First-principles data

crystal  system  functional  remark  result
amorphous InGaZnO4 generated with a cooling rate of 3 K/ps  Ga atom (bonded to 4 O; 3.26 Å from the defect) at an O vacancy (charge +2; the missing O was bonded to 2 In, 1 Ga and 1 Zn; nearest metals Zn at 2.0 Å, In at 2.4 Å, Ga at 2.6 Å, In at 2.8 Å and Zn at 3.2 Å)  HSE06 on r2SCAN geometries  such values missed their lab check; a learned potential made the glass  C_Q(⁷¹Ga) 9.5 MHz
amorphous In-Ga-Zn oxide (In:Ga:Zn = 3:1:1)  Ga atom (bonded to 4 O and 1 H; to 4 O without the defect; 1.85 Å from the defect) at interstitial H (charge -1; as H on metal; nearest metals In at 1.8 Å, Ga at 1.9 Å, In at 2.8 Å, In at 3.0 Å and In at 3.2 Å)  DFT (r2SCAN)  such values missed their lab check; a learned potential made the glass; usually not the lowest form at this charge  C_Q(⁷¹Ga) -11.2 MHz; η (EFG) 0.45
amorphous Ga2O3  Ga atom (bonded to 4 O; to 5 O without the defect; 2.43 Å from the defect) at interstitial H (charge +1; as a hydroxyl; nearest metals Ga at 2.4 Å, Ga at 2.5 Å, Ga at 2.6 Å, Ga at 2.7 Å and Ga at 3.2 Å)  LAK on r2SCAN geometries  such values missed their lab check; a learned potential made the glass  C_Q(⁷¹Ga) 12.5 MHz
non-crystalline In–Ga–Zn oxide with [In]:[Ga]:[Zn] = 1:2:1  Ga atom (bonded to 4 O; to 5 O without the defect; 2.17 Å from the defect) at an O vacancy holding one H (charge +1; as H on metal; the missing O was bonded to 1 In and 2 Ga; nearest metals Ga at 1.8 Å, In at 1.9 Å, Ga at 2.2 Å, Ga at 3.6 Å and Ga at 3.7 Å)  DFT (r2SCAN)  such values missed their lab check; a learned potential made the glass; includes a lasting rearrangement of the glass  C_Q(⁷¹Ga) -14.6 MHz; η (EFG) 0.70
amorphous In-Ga oxide (In:Ga = 1:1)  Ga atom (bonded to 4 O; 2.42 Å from the defect) at an O vacancy holding two H (charge +2; as one H on metal and a hydroxyl; the missing O was bonded to 1 In and 2 Ga; nearest metals Ga at 1.8 Å, Ga at 1.9 Å, In at 2.4 Å, Ga at 3.4 Å and In at 3.8 Å)  HSE06 on r2SCAN geometries  such values missed their lab check; a learned potential made the glass  C_Q(⁷¹Ga) -25.1 MHz
amorphous In-Ga mixed oxide with a molar In-to-Ga ratio of 2:1  Ga atom (bonded to 5 O; to 4 O without the defect; 3.54 Å from the defect) at an O vacancy holding one H (charge -1; as H on metal; the missing O was bonded to 3 In and 1 Ga; nearest metals In at 1.7 Å, Ga at 2.2 Å, In at 2.2 Å, Ga at 2.5 Å and Ga at 3.5 Å)  DFT (r2SCAN)  such values missed their lab check; a learned potential made the glass; metals trap two of the electrons, and in HSE06 such forms are almost never as stable as charge +1  C_Q(⁷¹Ga) -17.4 MHz; η (EFG) 0.82
non-crystalline In–Ga–Zn oxide with [In]:[Ga]:[Zn] = 1:3:2  Ga atom (bonded to 4 O; 3.67 Å from the defect) at an O vacancy (charge 0; the missing O was bonded to 3 Ga; nearest metals Ga at 1.4 Å, Ga at 1.6 Å, Ga at 3.3 Å, Zn at 3.3 Å and Zn at 3.3 Å)  LAK on r2SCAN geometries  such values missed their lab check; a learned potential made the glass; the sign means little, as η is near 1  C_Q(⁷¹Ga) 7.6 MHz
amorphous Ga-Zn mixed oxide with a molar Ga-to-Zn ratio of 1:1  Ga atom (with a share of the trapped electrons; neighbours O at 1.88, 1.91 and 2.00 Å; nearest metal Zn at 2.38 Å; 1.34 Å from the defect) at an O vacancy holding one H (charge -1; as H on metal; the missing O was bonded to 2 Ga and 2 Zn; nearest metals Ga at 1.3 Å, Zn at 1.8 Å, Zn at 2.1 Å, Zn at 3.2 Å and Zn at 3.4 Å)  HSE06 on r2SCAN geometries  such values missed their lab check; a learned potential made the glass; metals trap two of the electrons, and in HSE06 such forms are almost never as stable as charge +1  C_Q(⁷¹Ga) -27.6 MHz; η (EFG) 0.52
amorphous In-Ga mixed oxide with a molar In-to-Ga ratio of 3:1  Ga atom (bonded to 5 O at 1.81 to 2.12 Å), pristine, quenched model 1  r2SCAN with semicore states  such values missed their lab check; a learned potential made the glass; the sign means little, as η is near 1  C_Q(⁷¹Ga) -21.1 MHz
amorphous In-Ga-Zn oxide (In:Ga:Zn = 1:4:1)  Ga atom (bonded to 5 O; 3.03 Å from the defect) at interstitial H (charge +1; as a hydroxyl; nearest metals In at 2.4 Å, Ga at 2.5 Å, Ga at 2.6 Å, Ga at 2.8 Å and Ga at 3.0 Å)  HSE06 on r2SCAN geometries  such values missed their lab check; a learned potential made the glass  C_Q(⁷¹Ga) -10.7 MHz
amorphous In-Ga mixed oxide with a molar In-to-Ga ratio of 1:5  Ga atom (bonded to 5 O; 3.88 Å from the defect) at an O vacancy holding one H (charge +1; as H on metal; the missing O was bonded to 3 Ga; nearest metals Ga at 2.0 Å, Ga at 2.2 Å, Ga at 2.7 Å, Ga at 3.0 Å and Ga at 3.3 Å)  DFT (r2SCAN)  such values missed their lab check; a learned potential made the glass; includes a lasting rearrangement of the glass  C_Q(⁷¹Ga) 17.6 MHz; η (EFG) 0.16
amorphous In-Ga-Zn oxide (In:Ga:Zn = 3:1:2)  Ga atom (bonded to 5 O; 2.62 Å from the defect) at interstitial H (charge -1; as a hydroxyl; nearest metals Zn at 2.5 Å, Ga at 2.6 Å, Zn at 2.6 Å, Zn at 2.6 Å and In at 2.7 Å)  LAK on r2SCAN geometries  such values missed their lab check; a learned potential made the glass; it may ionize in a larger cell; metals trap two of the electrons, and in HSE06 such forms are almost never as stable as charge +1; includes a lasting rearrangement of the glass  C_Q(⁷¹Ga) 11.3 MHz
non-crystalline In–Ga–Zn oxide with [In]:[Ga]:[Zn] = 4:2:3  Ga atom (bonded to 5 O at 1.87 to 2.00 Å), pristine, quenched model 1  DFT (r2SCAN)  such values missed their lab check; a learned potential made the glass  C_Q(⁷¹Ga) 13.1 MHz; η (EFG) 0.42
non-crystalline In–Ga–Zn oxide with [In]:[Ga]:[Zn] = 2:1:1  Ga atom (bonded to 5 O; 3.13 Å from the defect) at interstitial H (charge -1; as a hydroxyl; nearest metals Ga at 2.4 Å, Ga at 2.7 Å, In at 2.7 Å, Ga at 2.8 Å and Ga at 3.1 Å)  LAK on r2SCAN geometries  such values missed their lab check; a learned potential made the glass; the structure isn't a minimum in HSE06; it may ionize in a larger cell; metals trap two of the electrons, and in HSE06 such forms are almost never as stable as charge +1; the sign means little, as η is near 1  C_Q(⁷¹Ga) -12.9 MHz
amorphous Ga-Zn mixed oxide with a molar Ga-to-Zn ratio of 5:1  Ga atom (bonded to 4 O and 1 H; to 5 O without the defect; 1.94 Å from the defect) at an O vacancy holding one H (charge +1; as H on metal; the missing O was bonded to 2 Ga and 1 Zn; nearest metals Ga at 1.9 Å, Ga at 2.0 Å, Ga at 3.2 Å, Ga at 3.3 Å and Zn at 3.5 Å)  HSE06 on r2SCAN geometries  such values missed their lab check; a learned potential made the glass  C_Q(⁷¹Ga) -23.6 MHz